At the PBEsol on HSE06 geometries level, the vacancy-S pair (V_{N}–S_{N}) in aluminum nitride AlN (charge +1, spin 1/2, about C1 symmetry, nucleus: N with 4 Al at 1.87 to 1.89 Å, 3.27 Å from the atom with the most spin, mean of 2 alike) shows an isotropic ¹⁴N hyperfine coupling a of 14.1 MHz, an axial ¹⁴N hyperfine coupling b (A∥ = a + 2b) of 2.04 MHz, a quadrupole coupling eQVzz/h of ¹⁴N of -0.17 MHz and a net spin on the atom (in its Voronoi cell) of 0.045 electrons.